* Ba3SrIn4O10 (space group P4_2/mmc): DFT-r2SCAN density 6.48 g/cm³, energy above competing phases 51 meV/atom, cohesive energy 4.85 eV/atom